Computed values

## Cu5Ag (space group P4/mmm, no. 123), pressurized to 10 GPa
rev-vdW-DF2 results
density of states within about 0.2 eV of the Fermi level: 0.290 states/eV per atom

## CuRuHf2 (space group Fm-3m, no. 225), uniaxial [110] strain of +0.8%
r2SCAN results
density of states within about 0.2 eV of the Fermi level: 0.670 states/eV per atom
mean Fermi velocity: 3.873 10⁵ m/s
energy relative to the unstrained cell: 0.459 meV/atom
uniaxial stress, positive in tension: 1.095 GPa

## Zr2Hf2N3 (space group I4/mmm, no. 139)
LDA results
density of states within about 0.2 eV of the Fermi level: 0.472 states/eV per atom

## CuAuSn (space group I4/mmm), +1.5% biaxial strain in the (001) plane, other dimensions held
HSE06 results
density of states within about 0.2 eV of the Fermi level: 0.256 states/eV per atom
energy relative to the unstrained cell: 5.307 meV/atom
mean in-plane stress, positive in tension: 2.930 GPa

## MoNb2Ti (space group Fm-3m, no. 225)
PBEsol results
density of states within about 0.2 eV of the Fermi level: 1.449 states/eV per atom
mean Fermi velocity: 4.580 10⁵ m/s

## Ga2AlBSb4 (space group P3m1), +1% biaxial strain in the (0001) plane
r2SCAN results
density of states within about 0.2 eV of the Fermi level: 0.035 states/eV per atom
energy relative to the unstrained cell: 2.180 meV/atom
mean in-plane stress, positive in tension: 1.311 GPa

## Al2In2N3Sb (space group Pmm2, no. 25)
PBEsol results
density of states within about 0.2 eV of the Fermi level: 0.206 states/eV per atom

## SnAu3Sr2 (space group R-3m, no. 166)
HSE06 results
density of states within about 0.2 eV of the Fermi level: 0.364 states/eV per atom

## Ga5N3As2 (space group R3m, no. 160), lattice parameters set to Ga5N3P2 values
HSE06 results
density of states within about 0.2 eV of the Fermi level: 0.047 states/eV per atom

## SnAlMg6 (space group Amm2, no. 38)
HISS results
remark: doubtful: the k-mesh, or the interpolation on it, may be too coarse
density of states within about 0.2 eV of the Fermi level: 0.330 states/eV per atom

## Ga2In2SbN5 (space group R3m, no. 160)
r2SCAN results
density of states within about 0.2 eV of the Fermi level: 0.328 states/eV per atom

## SnZrSe2Te2 (space group P3m1, no. 156)
LAK results
density of states within about 0.2 eV of the Fermi level: 0.098 states/eV per atom

## In2B3P5 (space group Imm2, no. 44)
LDA results
density of states within about 0.2 eV of the Fermi level: 0.080 states/eV per atom

## Al2Y (space group P6/mmm, no. 191), (0001)-plane biaxial strain: +2%, cell clamped out of plane
MS-B86bl results
density of states within about 0.2 eV of the Fermi level: 0.424 states/eV per atom
mean Fermi velocity: 5.803 10⁵ m/s
mean in-plane stress, positive in tension: 3.729 GPa

## In2Rh (space group P4/mmm, no. 123)
MS1 results
density of states within about 0.2 eV of the Fermi level: 0.456 states/eV per atom
mean Fermi velocity: 7.598 10⁵ m/s

## PtNi3Fe2 (space group P4/mmm, no. 123)
rev-vdW-DF2 results
density of states within about 0.2 eV of the Fermi level: 1.084 states/eV per atom
spin polarisation near the Fermi level: -51.91 %
largest spin moment on one atom: 2.634 μB

## GaVO2 (space group R-3m, no. 166)
rMS-RPBEl results
remark: doubtful: the cells may be in different spin or electronic states, so their differences needn't come from the stated change
density of states within about 0.2 eV of the Fermi level: 0.709 states/eV per atom
mean Fermi velocity: 3.070 10⁵ m/s

## ZnPd2Zr (space group P63/mmc, no. 194)
GAM results
density of states within about 0.2 eV of the Fermi level: 0.652 states/eV per atom

## Pd2Ta (space group Immm, no. 71)
r2SCAN results
density of states within about 0.2 eV of the Fermi level: 0.557 states/eV per atom
mean Fermi velocity: 5.415 10⁵ m/s

## LaYGa2Zn2 (space group P-3m1)
BLYP results
density of states within about 0.2 eV of the Fermi level: 0.554 states/eV per atom

## Mo4NbSi (space group Amm2, no. 38), uniaxial [001] strain of +1%
PBEsol results
density of states within about 0.2 eV of the Fermi level: 0.811 states/eV per atom
energy relative to the unstrained cell: 1.010 meV/atom
uniaxial stress, positive in tension: 2.193 GPa

## Ta5Au (space group C2/m)
r²SCAN+rVV10 results
density of states within about 0.2 eV of the Fermi level: 0.750 states/eV per atom

## 1T-PtTe2, uniaxial [11-20] strain of +0.5%
r2SCAN results
density of states within about 0.2 eV of the Fermi level: 0.379 states/eV per atom
mean Fermi velocity: 5.092 10⁵ m/s
energy relative to the unstrained cell: 0.232 meV/atom
uniaxial stress, positive in tension: 0.534 GPa

## B8 AlAs
LDA results
density of states within about 0.2 eV of the Fermi level: 0.214 states/eV per atom
mean Fermi velocity: 6.564 10⁵ m/s